Computed values

Within r2SCAN+rVV10, SiC (space group P-6m2) is found to have a density of 3.20 g/cm³ and a cohesive energy of 6.53 eV/atom. In experiments on SiC (phase not stated), the cohesive energy is 1230 kJ/mol (enthalpy of atomization). In experiments on SiC (α (6H), P63mc), the density is 3.2 g/cm³.
Sc3Hg3CN (space group P3m1) was studied in r2SCAN+rVV10, where its density equals 9.21 g/cm³, its energy above competing phases equals -8 meV/atom, its cohesive energy equals 4.32 eV/atom and its states at Fermi level equals 0.53 per eV per atom.
Within DFT (r2SCAN), Li4ScTeBr5 (space group C2/m) is found to have a density of 3.67 g/cm³, an energy above competing phases of 69 meV/atom and a cohesive energy of 3.41 eV/atom.
ScVNi₂P₂ (space group P2₁/m, No. 11) was studied in DFT (r2SCAN), where its density equals 5.95 g/cm³, its cohesive energy equals 5.15 eV/atom and its states at Fermi level equals 0.395 per eV per atom.
Within rev-vdW-DF2, Hg₂HfCl₆ (space group P1̄, No. 2) is found to have a density of 5.61 g/cm³.
RbCd₂Sb₂ (space group I4/mmm, No. 139) was studied in DFT (PBEsol), where its density equals 6.09 g/cm³ and its states at Fermi level equals 0.41 per eV per atom.
Within DFT (r2SCAN), SrCdSiS₄ (space group Ama2, No. 40) is found to have a density of 3.50 g/cm³ and a cohesive energy of 4.09 eV/atom. Experimentally, SrCdSiS4 (orthorhombic) has a density of 3.559 g/cm³ (single crystal, calculated from X-ray cell).
tetragonal PtS was studied in DFT (r2SCAN), where its density equals 10.10 g/cm³, its energy above competing phases equals -124 meV/atom and its cohesive energy equals 4.86 eV/atom. Experiment gives PtS (P42/mmc) a density of 10.1 g/cm³ and a cohesive energy of 4.83 eV per atom.
Hg₄BClF₃ (space group P1, No. 1) was studied in r2SCAN+rVV10, where its density equals 8.01 g/cm³, its energy above competing phases equals 42 meV/atom, its cohesive energy equals 2.93 eV/atom and its states at Fermi level equals 0.08 per eV per atom.
Re2BeSi (space group P4mm) was studied in DFT (r2SCAN), where its density equals 13.89 g/cm³, its cohesive energy equals 6.19 eV/atom and its states at Fermi level equals 0.17 per eV per atom.
Within DFT (r2SCAN), Na₃Ti₂O₂(PO₄)₂F (space group Fmm2, No. 42) is found to have a density of 3.09 g/cm³, an energy above competing phases of 5 meV/atom and a cohesive energy of 5.52 eV/atom.
Within r2SCAN+rVV10, BaPtP (space group P2₁3, No. 198) is found to have a density of 8.63 g/cm³, an energy above competing phases of -173 meV/atom, a cohesive energy of 5.22 eV/atom and a states at Fermi level of 0.32 per eV per atom.
Within DFT (r2SCAN), CsCeCuS₃ (space group Cmcm, No. 63) is found to have a density of 4.42 g/cm³, an energy above competing phases of -106 meV/atom and a cohesive energy of 4.53 eV/atom.
NbSe₂Cl₂ (space group C2/m, No. 12) was studied in r2SCAN+D4, where its density equals 4.49 g/cm³ and its energy above competing phases equals -4 meV/atom.
Y2TcRuSi2 (space group Pmn21) was studied in DFT (r2SCAN), where its density equals 6.63 g/cm³, its energy above competing phases equals 60 meV/atom, its cohesive energy equals 5.76 eV/atom and its states at Fermi level equals 0.98 per eV per atom.
Within DFT (r2SCAN), RaMnGaN4 (space group I-4) is found to have a density of 5.63 g/cm³, an energy above competing phases of 369 meV/atom and a cohesive energy of 4.04 eV/atom.